Simulation summary

Compound	Symmetry	System	Theory	Result
ZnGaS$_2$Cl	P2/m, monoclinic	pressure: 4.5 GPa	DFT-PBE	average volume per atom 19.3 A^3/atom
Cs2WI6	Fm-3m	-	MACE-MPA-0 (machine-learned potential)	ΔH$_f$ -0.92 eV per atom